Simulation summary

Within DFT (r2SCAN), interstitial Na at the C core of the 30° Shockley partial in SiC (F-43m) (Burgers vector 1/6⟨112⟩, line along ⟨110⟩, glide plane (111), core structure: glide set, with its core atoms paired along the line, one defect per 12.3 Å of line) (remark: this method missed its lab check in Si) is found to have a defect–dislocation binding energy for q = +1, positive for attraction of 4.49 eV.